Formula	System	Theory	Remark	A_iso(¹⁷O) [MHz]	¹⁷O HFC tensor principal value of least magnitude [MHz]	¹⁷O hyperfine tensor eigenvalue of second-largest magnitude [MHz]	¹⁷O hyperfine principal value (largest in magnitude) [MHz]
low-density non-crystalline InGaZnO4 (mass density 5.24 g/cm³)	O atom (neighbours Zn at 1.95 Å (which has 4 O), Zn at 1.97 Å (4 O), In at 2.12 Å (6 O), In at 2.37 Å (6 O); 2.49 Å from the defect) at interstitial H (charge 0; as H on metal; nearest metals Zn at 1.8 Å, In at 2.4 Å, Zn at 2.6 Å, In at 2.7 Å and Zn at 2.8 Å)	HSE06 on r2SCAN geometries	a learned potential made the glass; the structure isn't a minimum in HSE06; this form is never the stable one in HSE06	-31.1	-14.3	-14.5	-64.4
amorphous oxide with a metal composition of In:Ga:Zn = 1:4:1	O atom (neighbours Ga at 1.85 Å (which has 5 O), Ga at 2.03 Å (4 O), Zn at 2.04 Å (5 O), In at 2.15 Å (6 O); 2.8 Å from the defect) at an O vacancy (charge +1; the missing O was bonded to 2 Ga; nearest metals Ga at 1.9 Å, Ga at 2.4 Å, Zn at 2.7 Å, Ga at 2.9 Å and Zn at 3.0 Å)	r²SCAN	not checked against measurements; a learned potential made the glass; this form is never the stable one in HSE06	-77.1	-68.0	-68.1	-95.1
amorphous oxide with a metal composition of In:Ga:Zn = 5:1:6	O atom (neighbours Ga at 1.88 Å (which has 5 O), Zn at 2.00 Å (4 O), In at 2.12 Å (6 O); 2.57 Å from the defect) at an O vacancy holding two H (charge +1; as two H on metals; the missing O was bonded to 4 Zn; nearest metals Zn at 1.8 Å, Zn at 1.9 Å, Zn at 1.9 Å, Zn at 2.1 Å and Ga at 3.5 Å)	r²SCAN	a learned potential made the glass; the structure isn't a minimum in HSE06; this form is never the stable one in HSE06	-15.9	-4.3	-4.4	-39.1
non-crystalline In-Ga oxide of metal composition In:Ga = 1:1	O atom (neighbours Ga at 1.84 Å (which has 4 O), In at 2.02 Å (3 O), In at 2.25 Å (5 O); 4.25 Å from the defect) at interstitial H (charge 0; as a hydroxyl; nearest metals Ga at 2.4 Å, Ga at 2.6 Å, In at 2.7 Å, In at 2.8 Å and Ga at 2.8 Å)	r²SCAN	not checked against measurements; a learned potential made the glass; this form is never the stable one in HSE06	-42.1	-31.8	-32.3	-62.2
non-crystalline In-Ga oxide of metal composition In:Ga = 3:1	O atom (neighbours In at 2.06 Å (which has 4 O), In at 2.14 Å (5 O), In at 2.30 Å (6 O), In at 2.41 Å (6 O); 2.82 Å from the defect) at an O vacancy (charge +1; the missing O was bonded to 3 In; nearest metals In at 2.1 Å, In at 2.3 Å, In at 2.4 Å, In at 2.8 Å and Ga at 3.7 Å)	HSE06 on r2SCAN geometries	not checked against measurements; a learned potential made the glass; it may ionize in a larger cell; this form is never the stable one in HSE06	-77.0	-65.0	-65.0	-101
Ga2O3 in the amorphous state	O atom (neighbours Ga at 1.88 Å (which has 5 O), Ga at 1.94 Å (5 O), Ga at 2.00 Å (4 O), Ga at 2.22 Å (5 O); 2.22 Å from the defect) at an O vacancy (charge +1; the missing O was bonded to 3 Ga; nearest metals Ga at 1.7 Å, Ga at 1.9 Å, Ga at 2.4 Å, Ga at 3.3 Å and Ga at 3.6 Å)	HSE06 on r2SCAN geometries	not checked against measurements; a learned potential made the glass; this form is never the stable one in HSE06	-86.0	-76.0	-76.0	-105
non-crystalline In-Zn oxide of metal composition In:Zn = 1:5	O atom (neighbours Zn at 1.90 Å (which has 4 O), Zn at 1.93 Å (4 O), Zn at 2.05 Å (4 O), In at 2.30 Å (5 O); 2.5 Å from the defect) at interstitial H (charge 0; as H on metal; nearest metals Zn at 1.8 Å, In at 2.0 Å, Zn at 2.8 Å, Zn at 2.9 Å and Zn at 3.0 Å)	LAK on r2SCAN geometries	a learned potential made the glass; the structure isn't a minimum in HSE06; this form is never the stable one in HSE06	-30.9	-18.4	-18.5	-55.7
non-crystalline In-Zn oxide of metal composition In:Zn = 1:2	O atom (neighbours Zn at 1.91 Å (which has 3 O), Zn at 1.99 Å (4 O), Zn at 2.14 Å (5 O), In at 2.24 Å (4 O); 3.3 Å from the defect) at an O vacancy holding one H (charge 0; as H on metal; the missing O was bonded to 1 In and 2 Zn; nearest metals Zn at 1.8 Å, Zn at 2.0 Å, In at 2.1 Å, In at 3.2 Å and Zn at 3.3 Å)	LAK on r2SCAN geometries	not checked against measurements; a learned potential made the glass; it may ionize in a larger cell; this form is never the stable one in HSE06	-98.0	-90.0	-91.0	-113
amorphous In-Ga oxide (In:Ga = 1:5)	O atom (neighbours Ga at 1.85 Å (which has 4 O), Ga at 1.88 Å (4 O), In at 2.12 Å (6 O); 2.48 Å from the defect) at an O vacancy (charge +1; the missing O was bonded to 1 In and 2 Ga; nearest metals In at 2.0 Å, Ga at 2.0 Å, Ga at 3.1 Å, Ga at 3.1 Å and Ga at 3.5 Å)	r²SCAN	not checked against measurements; a learned potential made the glass; this form is never the stable one in HSE06	-45.2	-36.4	-36.4	-62.9
amorphous In-Ga-Zn oxide (In:Ga:Zn = 1:3:6)	O atom (neighbours Zn at 1.94 Å (which has 4 O), Zn at 2.00 Å (4 O), Zn at 2.02 Å (4 O), Zn at 2.15 Å (5 O); 2.38 Å from the defect) with the most spin in its sphere at interstitial H (charge 0; as H on metal; nearest metals Zn at 1.7 Å, Zn at 1.7 Å, Zn at 2.6 Å, Zn at 3.3 Å and Ga at 3.4 Å)	r²SCAN	a learned potential made the glass; the structure isn't a minimum in HSE06; this form is never the stable one in HSE06	-41.0	6.0	6.0	-136
amorphous oxide with a metal composition of In:Ga:Zn = 3:1:1	O atom (neighbours Ga at 1.83 Å (which has 3 O), In at 2.10 Å (6 O), In at 2.21 Å (5 O); 3.01 Å from the defect) at an O vacancy (charge +1; the missing O was bonded to 2 In, 1 Ga and 1 Zn; nearest metals Ga at 1.6 Å, In at 2.2 Å, In at 2.3 Å, Zn at 2.6 Å and Ga at 3.2 Å)	r²SCAN	not checked against measurements; a learned potential made the glass; the structure isn't a minimum in HSE06; it may ionize in a larger cell; this form is never the stable one in HSE06	-44.4	-35.9	-36.0	-61.1
amorphous oxide with a metal composition of In:Ga:Zn = 1:3:2	O atom (neighbours Ga at 1.86 Å (which has 3 O), Ga at 1.87 Å (4 O), Ga at 1.88 Å (4 O); 3.07 Å from the defect) at an O vacancy (charge +1; the missing O was bonded to 2 Ga and 1 Zn; nearest metals Ga at 1.6 Å, Zn at 1.9 Å, Ga at 2.5 Å, Ga at 3.0 Å and In at 3.5 Å)	LAK on r2SCAN geometries	not checked against measurements; a learned potential made the glass; it may ionize in a larger cell; this form is never the stable one in HSE06	-73.7	-65.6	-65.8	-89.7
non-crystalline Ga-Zn oxide of metal composition Ga:Zn = 1:1	O atom (neighbours Ga at 1.83 Å (which has 3 O), Zn at 1.94 Å (4 O), Zn at 1.98 Å (4 O); 2.82 Å from the defect) at an O vacancy holding one H (charge 0; as H on metal; the missing O was bonded to 2 Ga and 1 Zn; nearest metals Zn at 1.8 Å, Ga at 1.9 Å, Ga at 2.1 Å, Zn at 3.4 Å and Ga at 3.5 Å)	HSE06 on r2SCAN geometries	not checked against measurements; a learned potential made the glass; this form is never the stable one in HSE06	-30.0	-19.0	-19.2	-52.0
amorphous oxide with a metal composition of In:Ga:Zn = 10:1:1	O atom (neighbours In at 2.16 Å (which has 5 O), In at 2.17 Å (4 O), In at 2.20 Å (5 O), In at 2.28 Å (6 O); 2.92 Å from the defect) at an O vacancy (charge +1; the missing O was bonded to 3 In; nearest metals In at 2.0 Å, In at 2.2 Å, In at 2.3 Å, In at 3.1 Å and In at 3.6 Å)	LAK on r2SCAN geometries	not checked against measurements; a learned potential made the glass; it may ionize in a larger cell; this form is never the stable one in HSE06	-61.4	-52.6	-52.7	-78.9
amorphous In-Ga-Zn oxide (In:Ga:Zn = 4:2:3)	O atom (neighbours Zn at 2.00 Å (which has 4 O), In at 2.19 Å (5 O), In at 2.21 Å (4 O), In at 2.23 Å (6 O); 3.14 Å from the defect) at an O vacancy (charge +1; the missing O was bonded to 1 In and 2 Ga; nearest metals Ga at 1.8 Å, In at 1.9 Å, Ga at 2.9 Å, In at 3.0 Å and Zn at 3.3 Å)	HSE06 on r2SCAN geometries	not checked against measurements; a learned potential made the glass; this form is never the stable one in HSE06	-39.2	-28.9	-29.1	-59.6
amorphous In-Ga oxide (In:Ga = 1:2)	O atom (neighbours Ga at 1.86 Å (which has 3 O), Ga at 1.89 Å (4 O), Ga at 2.00 Å (4 O); 2.86 Å from the defect) at an O vacancy (charge +1; the missing O was bonded to 1 In and 2 Ga; nearest metals Ga at 1.5 Å, Ga at 2.1 Å, In at 2.2 Å, Ga at 3.4 Å and Ga at 3.4 Å)	LAK on r2SCAN geometries	not checked against measurements; a learned potential made the glass; this form is never the stable one in HSE06	-38.1	-22.9	-23.7	-67.8
amorphous oxide with a metal composition of In:Ga:Zn = 3:1:2	O atom (neighbours Zn at 1.87 Å (which has 3 O), Zn at 1.97 Å (4 O), In at 2.14 Å (6 O); 3.0 Å from the defect) at an O vacancy (charge +1; the missing O was bonded to 1 In, 1 Ga and 2 Zn; nearest metals Ga at 2.0 Å, Zn at 2.1 Å, Zn at 2.3 Å, In at 2.6 Å and Ga at 3.3 Å)	LAK on r2SCAN geometries	not checked against measurements; a learned potential made the glass; this form is never the stable one in HSE06	-14.3	-8.4	-8.7	-25.7
amorphous oxide with a metal composition of In:Ga:Zn = 3:2:1	O atom (neighbours Ga at 1.82 Å (which has 5 O), Zn at 2.00 Å (5 O), In at 2.14 Å (6 O); 8.02 Å from the defect) with the most spin in its sphere at interstitial H (charge 0; as H on metal; nearest metals Ga at 1.8 Å, In at 2.0 Å, Zn at 2.4 Å, In at 2.5 Å and Ga at 2.8 Å)	HSE06 on r2SCAN geometries	a learned potential made the glass; the structure isn't a minimum in HSE06; this form is never the stable one in HSE06	-10.9	13.2	13.3	-59.1
amorphous In-Ga-Zn oxide (In:Ga:Zn = 1:2:1)	O atom (neighbours Ga at 1.91 Å (which has 4 O), Ga at 1.95 Å (4 O), In at 2.23 Å (5 O), In at 2.30 Å (4 O); 2.88 Å from the defect) at an O vacancy (charge +1; the missing O was bonded to 3 In and 1 Ga; nearest metals In at 2.4 Å, In at 2.4 Å, In at 2.6 Å, Ga at 2.9 Å and Zn at 3.1 Å)	LAK on r2SCAN geometries	not checked against measurements; a learned potential made the glass; it may ionize in a larger cell; this form is never the stable one in HSE06	-134	-121	-122	-158
amorphous Ga-Zn oxide (Ga:Zn = 1:2)	O atom (neighbours Ga at 1.86 Å (which has 3 O), Zn at 1.92 Å (4 O), Zn at 2.01 Å (5 O), Zn at 2.07 Å (4 O); 2.94 Å from the defect) at an O vacancy (charge +1; the missing O was bonded to 1 Ga and 2 Zn; nearest metals Ga at 1.9 Å, Zn at 2.2 Å, Zn at 2.3 Å, Zn at 3.3 Å and Zn at 3.4 Å)	r²SCAN	not checked against measurements; a learned potential made the glass; this form is never the stable one in HSE06	-53.4	-44.6	-44.7	-71.0
amorphous Ga-Zn oxide (Ga:Zn = 1:5)	O atom (neighbours Ga at 1.83 Å (which has 3 O), Zn at 1.99 Å (4 O), Zn at 2.17 Å (5 O), Zn at 2.29 Å (5 O); 2.86 Å from the defect) at an O vacancy (charge +1; the missing O was bonded to 1 Ga and 3 Zn; nearest metals Ga at 1.5 Å, Zn at 1.9 Å, Zn at 2.2 Å, Zn at 2.3 Å and Zn at 3.4 Å)	HSE06 on r2SCAN geometries	not checked against measurements; a learned potential made the glass; this form is never the stable one in HSE06	-34.5	-20.5	-21.0	-62.1
non-crystalline Ga-Zn oxide of metal composition Ga:Zn = 5:1	O atom (neighbours Ga at 1.81 Å (which has 4 O), Zn at 1.90 Å (4 O), Zn at 1.97 Å (5 O); 2.46 Å from the defect) at an O vacancy holding two H (charge +1; as unbonded H and H on metal; the missing O was bonded to 3 Ga; nearest metals Ga at 1.7 Å, Ga at 2.1 Å, Ga at 2.5 Å, Ga at 3.0 Å and Ga at 3.4 Å)	r²SCAN	a learned potential made the glass; this form is never the stable one in HSE06	-20.7	-10.0	-10.1	-42.1
amorphous oxide with a metal composition of In:Ga:Zn = 2:3:1	O atom (neighbours Ga at 1.86 Å (which has 4 O), Ga at 1.91 Å (3 O), In at 2.13 Å (5 O); 2.87 Å from the defect) at an O vacancy (charge +1; the missing O was bonded to 2 Ga and 1 Zn; nearest metals Ga at 1.8 Å, Zn at 2.0 Å, In at 2.5 Å, Ga at 3.0 Å and Zn at 3.2 Å)	HSE06 on r2SCAN geometries	not checked against measurements; a learned potential made the glass; it may ionize in a larger cell; this form is never the stable one in HSE06	-104	-95.0	-96.0	-121
non-crystalline In-Zn oxide of metal composition In:Zn = 1:3	O atom (neighbours Zn at 1.94 Å (which has 3 O), Zn at 2.06 Å (4 O), In at 2.11 Å (5 O), In at 2.22 Å (5 O); 2.9 Å from the defect) at an O vacancy (charge +1; the missing O was bonded to 1 In and 3 Zn; nearest metals Zn at 1.9 Å, Zn at 2.0 Å, Zn at 2.4 Å, In at 2.6 Å and Zn at 3.1 Å)	LAK on r2SCAN geometries	not checked against measurements; a learned potential made the glass; it may ionize in a larger cell; this form is never the stable one in HSE06	-48.8	-42.4	-42.9	-61.0